Computed values

formula; space group; theory; electronic DOS in a window of about ±0.4 eV centered on the Fermi energy [states/eV per atom]
Ni6AuIn3Sn2; Pmm2; r2SCAN+SOC; 0.604